Calculated properties

thermal ALD of CuAl2 on Al/Cu-terminated θ-CuAl2(101) from [CuI]3, then Al(C2H5)3, doses: 10 Pa for 2 s then 100 Pa for 10 s, with 5 s purges by a mean-field microkinetic model on optB88-vdW//rev-vdW-DF2 (worse than guessing on published processes) (remark: this model missed its lab check; growth may be false or begin too cold, as the functionals may put it too far downhill; growth from the precursor alone may be false; saturation is unsure, as dense layers rebuild the surface; unlimited, CVD-like growth from an endless supply of gas, off the film's composition) -> net Al growth per cycle (300 °C) 520 atoms/nm², net Cu growth per cycle (300 °C) 12000 atoms/nm², net Al growth per cycle (400 °C) 24000 atoms/nm², net Cu growth per cycle (400 °C) 78000 atoms/nm²